Ga5N3As2 (No. 160) | DFT (PBEsol) (remark: without LO-TO splitting) | maximum zone-center phonon frequency (no LO-TO splitting): 624 cm^-1
ordered Cd0.5Zn0.5Sn0.5Ge0.5Se2 (No. 6) | MACE-MPA-0 (machine-learned potential) (remark: without LO-TO splitting) | maximum zone-center phonon frequency (no LO-TO splitting): 210 cm^-1
Sn2CuNiCo (No. 156) | HSE06 hybrid DFT (remark: without LO-TO splitting) | maximum zone-center phonon frequency (no LO-TO splitting): 265 cm^-1
Y6AlGaN2 (Fm-3m) | PET-OMat-S (machine-learned potential) (remark: without LO-TO splitting) | maximum zone-center phonon frequency (no LO-TO splitting): 426 cm^-1
Pd4HfLu3 (No. 8), -0.8% [001] uniaxial strain | r2SCAN meta-GGA (remark: without LO-TO splitting) | maximum zone-center phonon frequency (no LO-TO splitting): 163 cm^-1
AlB3N3Sb (R3m) | r2SCAN meta-GGA (remark: without LO-TO splitting) | maximum zone-center phonon frequency (no LO-TO splitting): 1224 cm^-1
CaMg5P4 (P-3m1), +2.4% biaxial strain in the (0001) plane, other dimensions held | SevenNet-l3i5+D3(BJ) (machine-learned potential) (remark: without LO-TO splitting) | maximum zone-center phonon frequency (no LO-TO splitting): 290 cm^-1
Si2ClF5 (No. 107) | SevenNet-0 (machine-learned potential) (remark: doubtful: it relaxed to a cell whose proportions differ from the given one's by over 8%; without LO-TO splitting) | maximum zone-center phonon frequency (no LO-TO splitting): 839 cm^-1
Al2Se5 (No. 87) | DFT (PBEsol) (remark: without LO-TO splitting) | maximum zone-center phonon frequency (no LO-TO splitting): 399 cm^-1
HgZn2S2Se (Imm2) | r2SCAN meta-GGA (remark: without LO-TO splitting) | maximum zone-center phonon frequency (no LO-TO splitting): 304 cm^-1
D03 AlCu3 | HSE06 hybrid DFT (remark: without LO-TO splitting) | maximum zone-center phonon frequency (no LO-TO splitting): 281 cm^-1
VLiF6 (No. 12) | DFT (PBEsol) (remark: without LO-TO splitting) | maximum zone-center phonon frequency (no LO-TO splitting): 674 cm^-1
ordered Cd0.4Zn0.6S0.6Se0.4 (No. 160) | DFT (PBEsol) (remark: without LO-TO splitting) | maximum zone-center phonon frequency (no LO-TO splitting): 320 cm^-1
SnPbSSe (No. 166), -2% biaxial strain parallel to (0001) | r2SCAN meta-GGA (remark: without LO-TO splitting) | maximum zone-center phonon frequency (no LO-TO splitting): 231 cm^-1
InLaTe2 (No. 160) | PET-MAD-S 1.6 (machine-learned potential) (remark: without LO-TO splitting) | maximum zone-center phonon frequency (no LO-TO splitting): 119 cm^-1
AuRb2As (No. 63) | DFT (PBEsol) (remark: without LO-TO splitting) | maximum zone-center phonon frequency (no LO-TO splitting): 209 cm^-1
V5Ti (No. 12) | DFT (PBEsol) (remark: without LO-TO splitting) | maximum zone-center phonon frequency (no LO-TO splitting): 251 cm^-1
BaCdAg2Zn (F222) | HSE06 hybrid DFT (remark: without LO-TO splitting) | maximum zone-center phonon frequency (no LO-TO splitting): 128 cm^-1
CdZn4Se4Te (R3m), -0.8% biaxial strain in the (11-20) plane | SevenNet-l3i5 (machine-learned potential) (remark: without LO-TO splitting) | maximum zone-center phonon frequency (no LO-TO splitting): 212 cm^-1
WLiRbO4 (No. 82), -3.6% [001] uniaxial strain | r2SCAN meta-GGA (remark: without LO-TO splitting) | maximum zone-center phonon frequency (no LO-TO splitting): 961 cm^-1
CrB-type ZrSi, +3% biaxial strain parallel to (010) | HSE06 hybrid DFT (remark: without LO-TO splitting) | maximum zone-center phonon frequency (no LO-TO splitting): 354 cm^-1
monoclinic Cu2GeS3 (No. 9), +1.5% biaxial strain in (001), no Poisson relaxation | r2SCAN meta-GGA (remark: without LO-TO splitting) | maximum zone-center phonon frequency (no LO-TO splitting): 380 cm^-1
δ-Ni2Al3, -1% [11-20] uniaxial strain | HISS (remark: without LO-TO splitting) | maximum zone-center phonon frequency (no LO-TO splitting): 383 cm^-1
Al2GaN3 (No. 71), under 6 GPa | r2SCAN meta-GGA (remark: without LO-TO splitting) | maximum zone-center phonon frequency (no LO-TO splitting): 694 cm^-1